monoclinic HfO2 (space group P21/c), N on O's site next to Zr on Hf's site, charge 0, spin 1/2, on the O site with 3 Hf at a mean 2.08 Å, about C1 symmetry, nucleus: Hf with 6 O at 2.06 to 2.26 Å and 1 N at 2.11 Å, 2.11 Å from the atom with the most spin by HSE06 (remark: this charge is never the stable one; the isotropic part lacks core polarization) -> A$_{iso}$(¹⁷⁷Hf) -22.4 MHz, axial part (A∥ − A$_{iso}$)/2 of the ¹⁷⁷Hf hyperfine tensor 1.65 MHz